First-principles data

## the first transition state in the aqueous cleavage of the In-P bond of In(OH)2(H2O)-PH2 (a cluster model of InP) by water, no further explicit waters, etchant at 1 mol/L, hydrolysis; at this point: 2 H transfers
ωB97M-V/SMD//B3LYP-D4 results
In-P Wiberg bond order (bond to the leaving group): 0.70
intrinsic atomic orbital charge on the central In: 1.45 e
intrinsic atomic orbital charge on the leaving P: -0.07 e